Computed values

Task: estimate the r²SCAN result for V on Si's site in NiSi (Pnma) (remark: not checked against measurements; it's magnetic in only some functionals).
Answer: formation energy relative to that of V's most stable site (extreme Ni-rich limit, where a native defect costs no energy) 0.00 eV, formation energy relative to that of V's most stable site (extreme Si-rich limit, where a native defect costs no energy) 3.20 eV and formation energy relative to that of V's most stable site (chemical potentials midway between their two extremes) 1.09 eV

Q: What does HISS + one-dimensional multiphonon theory with HSE06 coupling give for Tc on Ga's site in alpha-GaN (net spin 1 μB at charge +1 and 0 μB at charge 0) (remark: other routes probably dominate; depends on where the coupling is taken; such values missed their lab check badly, and real capture can be far faster)?
A: The direct multiphonon capture cross-section at 300 K (electron capture at charge +1) is 1.1e-19 cm².